Computed values

With DFT-PBE, we obtain for a sheet of MoO8V2 (+1% uniaxial strain along a shortest lattice vector, other dimensions held) a CBM effective mass of 0.92 m_e.

With DFT-PBEsol, we obtain for TiSi4C5 (Imm2) a CBM effective mass of 0.38 m_e.

Calculations on Sn4S3Se5 (Cm) with PBEsol+D3(BJ) (remark: doubtful) yield a CBM effective mass of 0.28 m_e.

Calculations on rorisite (CaFCl) (P4/nmm) with revPBE yield a CBM effective mass of 0.72 m_e.

Calculations on IK3S (R3) with DFT-PBE yield a CBM effective mass of 0.38 m_e.

Calculations on Ag2CO3 (P21/m) (-0.8% uniaxial strain along [010]) with DFT-r2SCAN yield a CBM effective mass of 0.73 m_e.

With DFT (LDA), we obtain for Al2NP (P-6m2) a CBM effective mass of 0.15 m_e.

Calculations on Ag2NbO6Ta (R-3) with DFT-r2SCAN yield a CBM effective mass of 0.48 m_e.

Calculations on AlN2Sc (P-6m2) with DFT-PBE yield a CBM effective mass of 0.25 m_e.

Calculations on Mo3Se8W (Pmm2) (+1.2% shear strain between [100] and [010]) with GFN1-xTB (tight binding) (remark: doubtful) yield a CBM effective mass of 1.11 m_e.

Calculations on NbO5Ta (Pm) (+1.2% biaxial strain in the (010) plane) with DFT-PBE (remark: doubtful) yield a CBM effective mass of 0.78 m_e.

With DFT-PBEsol, we obtain for tetragonal rutile tin dioxide a CBM effective mass of 0.18 m_e. Measurements on it find an electron mass of 0.3 m_e (density-of-states).

With DFT-PBEsol, we obtain for Ge3N8Si2Sn (Pm) a CBM effective mass of 0.31 m_e.

Calculations on InN2Y (I41/amd) with DFT-PBEsol yield a CBM effective mass of 0.18 m_e.

With r2SCAN+rVV10, we obtain for In6Al2P7As (P3m1) (on the lattice of Ga6Al2P7As) a CBM effective mass of 0.36 m_e.

Calculations on Ruddlesden-Popper Sr2SnO4 (I4/mmm) with SCAN yield a CBM effective mass of 0.36 m_e.

Calculations on Mg2TiGeO6 (R3) (+1.5% biaxial strain in the (0001) plane, other dimensions held) with DFT-PBEsol yield a CBM effective mass of 1.30 m_e.

With DFT-r2SCAN, we obtain for GeN4OSeSi3 (P1) (+1.5% biaxial strain in the (100) plane, other dimensions held) a CBM effective mass of 0.44 m_e.

With PW91, we obtain for Hf2O8TiZr (P-42m) (+1.2% biaxial strain in the (001) plane) (remark: doubtful) a CBM effective mass of 2.57 m_e.

Calculations on CdMnSe2 (Pm) with DFT-PBEsol yield a CBM effective mass of 0.15 m_e.

With revPBE+D3(BJ), we obtain for a sheet of AuBr (gold(I) bromide) a CBM effective mass of 2.70 m_e.

Calculations on Ge4SSe3 (Pc) with DFT (LDA) yield a CBM effective mass of 0.18 m_e.

Calculations on Pb2ZrGeN4 (Cm) (-3% biaxial strain in the (100) plane) with DFT-PBEsol yield a CBM effective mass of 0.44 m_e.

With SCAN, we obtain for CdMgO8Si2Zn2 (C2) (-1% biaxial strain in the (010) plane) a CBM effective mass of 0.36 m_e.